DFT results

Cu3FeBa2As4 (P42/mcm, no. 132) by DFT-r2SCAN => magnetization M 0.34 μB/atom